According to ωB97M-V/SMD//B3LYP-D4, the second transition state in the aqueous cleavage of the Hf-N bond of Hf(OH)3-NH2 (a cluster model of the oxidised surface of a nitride of Hf) by HF with H3O⁺ (3 further explicit waters, etchant at 1 mol/L, its parts already together, a path on which the metal first binds the new group; at this point: Hf-N breaks) has a Hf-N Wiberg bond order (bond to the leaving group) of 0.12.